Within PBEsol, Ga2Y in Cmcm, orthorhombic is found to have a density of 6.138 g/cm³, a mean distance to the nearest neighbour of 2.874 Å, a lattice constant a of 4.535 Å, a lattice constant b of 14.20 Å, a lattice constant c of 3.837 Å and a mean distance from the Y site to its 12 nearest neighbours of 3.112 Å. Within r²SCAN, TaMoRu3Ir3 in P-6m2 is found to have a density of 16.68 g/cm³, a mean distance to the nearest neighbour of 2.706 Å, a lattice constant a of 5.498 Å, a lattice constant c of 4.400 Å and a mean distance from the Ir site to its 12 nearest neighbours of 2.731 Å. F4InY in C2/c, monoclinic was studied in r²SCAN, where its density equals 4.201 g/cm³, its mean distance to the nearest neighbour equals 2.210 Å, its lattice constant a equals 13.64 Å, its lattice constant b equals 5.536 Å, its lattice constant c equals 6.121 Å and its β of the conventional cell equals 107.0 °. YNb3Al8 in R3m was studied in r²SCAN, where its density equals 4.804 g/cm³, its mean distance to the nearest neighbour equals 2.715 Å, its lattice constant a equals 5.212 Å, its lattice constant c equals 25.72 Å and its mean distance from the Nb site to its 16 nearest neighbours equals 3.085 Å. Within r²SCAN, In2Sr in Imma, orthorhombic is found to have a density of 5.874 g/cm³, a mean distance to the nearest neighbour of 3.120 Å, a lattice constant a of 5.084 Å, a lattice constant b of 8.174 Å, a lattice constant c of 8.633 Å and a mean distance from the In site to its 4 nearest neighbours of 2.998 Å. Within r²SCAN, Ba3O9Sn2Ti in P-3m1, trigonal is found to have a density of 6.830 g/cm³, a mean distance to the nearest neighbour of 2.190 Å, a lattice constant a of 5.777 Å, a lattice constant c of 7.077 Å and a mean distance from the Ti site to its 6 nearest neighbours of 1.988 Å. AcInSe2 in P21/m, monoclinic was studied in r²SCAN, where its density equals 7.147 g/cm³, its mean distance to the nearest neighbour equals 2.913 Å, its lattice constant a equals 6.246 Å, its lattice constant b equals 4.621 Å, its lattice constant c equals 8.561 Å and its β of the conventional cell equals 110.0 °. Co2CsO4Rb3 in Amm2, orthorhombic was studied in r²SCAN, where its density equals 3.944 g/cm³, its mean distance to the nearest neighbour equals 2.198 Å, its lattice constant a equals 5.961 Å, its lattice constant b equals 5.973 Å, its lattice constant c equals 13.51 Å and its mean distance from the Co site to its 2 nearest neighbours equals 1.712 Å. K2Te in Fm-3m, cubic (uniaxial strain ∥ [001]: +4.5%) was studied in HSE06, where its density equals 2.431 g/cm³, its mean distance to the nearest neighbour equals 3.577 Å, its shortest distance from K to its first shell of neighbours equals 3.577 Å, its longest distance from K to its first shell of neighbours equals 3.577 Å and its mean transverse strain equals -1.148 %. As measured, unstrained K2Te (fluorite, Fm-3m) has a density of 2.52 g/cm³ (pycnometric). Within r²SCAN, AuCd3Rh2Zn6 in I4mm, tetragonal is found to have a density of 9.907 g/cm³, a mean distance to the nearest neighbour of 2.684 Å, a lattice constant a of 4.413 Å, a lattice constant c of 19.49 Å, a mean distance from Au to its 14 nearest neighbours of 2.960 Å and a mean distance from Cd to its 14 nearest neighbours of 2.991 Å. AlAs5In4 in R3m, rhombohedral was studied in HSE06, where its density equals 5.232 g/cm³, its mean distance to the nearest neighbour equals 2.583 Å, its lattice constant a equals 4.258 Å, its lattice constant c equals 52.19 Å and its mean distance from the As site to its 4 nearest neighbours equals 2.609 Å. BeCsSb in P-6m2, hexagonal was studied in r²SCAN, where its density equals 4.518 g/cm³, its mean distance to the nearest neighbour equals 2.954 Å, its lattice constant a equals 4.257 Å, its lattice constant c equals 6.175 Å and its mean distance from the Cs site to its 12 nearest neighbours equals 3.946 Å.